When the aqueous equilibrium [Pd(H2O)4]²⁺ + C2H8N2 ⇌ [Pd(C2H8N2)(H2O)2]²⁺ + 2 H2O (ligand, in any protonation state: ethylenediamine) is calculated with ωB97M-V/SMD//B3LYP-D4 with no outer waters (remark: this method missed its lab check; the method's mean absolute error on like measurements is 8.1 log units), the common logarithm of the equilibrium binding constant at 25 °C is 31.7 and the ΔG°_rxn(25 °C) is -181.0 kJ mol⁻¹.
We ran ωB97M-V/SMD//B3LYP-D4 with no outer waters on the aqueous equilibrium [Cu(CN)3]²⁻ + CN⁻ ⇌ [Cu(CN)4]³⁻ (ligand, in any protonation state: cyanide) (remark: this method missed its lab check; the method's mean absolute error on like measurements is 8.1 log units) and found that its common logarithm of the equilibrium binding constant at 25 °C is 0.1 and its ΔG°_rxn(25 °C) is -0.6 kJ mol⁻¹.
We ran r²SCAN-D4/SMD//B3LYP-D4 with no outer waters on the formation of [In(NH2OH)2(H2O)4]³⁺ from [In(NH2OH)(H2O)5]³⁺ and NH2OH in water with loss of H2O (ligand, in any protonation state: hydroxylamine) (remark: the same calculation in ωB97M-V/SMD missed its lab check; the method's mean absolute error on like measurements is 8.8 log units) and found that its common logarithm of the equilibrium binding constant at 25 °C is 4.9.
We ran PBE0-D3(BJ)/SMD//B3LYP-D4 with 12 explicit outer waters on the solution-phase equilibrium C3H6NO2⁻ + [Zn(H2O)6]²⁺ ⇌ [Zn(C3H6NO2)(H2O)4]⁺ + 2 H2O (solvent: water) (ligand, in any protonation state: β-alaninate) (remark: the same calculation in ωB97M-V/SMD missed its lab check; the method's mean absolute error on like measurements is 2.2 log units) and found that its common logarithm of the equilibrium binding constant at 25 °C is 7.0.
When the aqueous equilibrium [Al(H2O)6]³⁺ + C3H6NO2⁻ ⇌ [Al(C3H7NO2)(OH)(H2O)4]²⁺ + H2O (ligand, in any protonation state: L-alaninate) is calculated with PBE0-D3(BJ)/SMD//B3LYP-D4 with 12 explicit outer waters (remark: the same calculation in ωB97M-V/SMD missed its lab check; the method's mean absolute error on like measurements is 2.2 log units), the common logarithm of the equilibrium binding constant at 25 °C is 7.5.
We ran PBE0-D3(BJ)/SMD//B3LYP-D4 with 12 explicit outer waters on the aqueous equilibrium [Bi(H2O)8]³⁺ + Cl⁻ ⇌ [BiCl(H2O)7]²⁺ + H2O (remark: the same calculation in ωB97M-V/SMD missed its lab check; the method's mean absolute error on like measurements is 2.2 log units) and found that its common logarithm of the equilibrium binding constant at 25 °C is 1.3.
We ran PBE0-D3(BJ)/SMD//B3LYP-D4 with no outer waters on the reaction [In(H2O)6]³⁺ + C4H13N3 ⇌ [In(C4H13N3)(H2O)3]³⁺ + 3 H2O in aqueous solution (ligand, in any protonation state: diethylenetriamine) (remark: the same calculation in ωB97M-V/SMD missed its lab check; the method's mean absolute error on like measurements is 8.8 log units) and found that its common logarithm of the equilibrium binding constant at 25 °C is 28.1.
We ran PBE0-D3(BJ)/SMD//B3LYP-D4 with 12 explicit outer waters on the aqueous equilibrium [Sn(H2O)5]²⁺ + C3H4N2 ⇌ [Sn(C3H4N2)(H2O)3]²⁺ + 2 H2O (ligand, in any protonation state: imidazole) (remark: the same calculation in ωB97M-V/SMD missed its lab check; the method's mean absolute error on like measurements is 2.2 log units) and found that its common logarithm of the equilibrium binding constant at 25 °C is 0.5.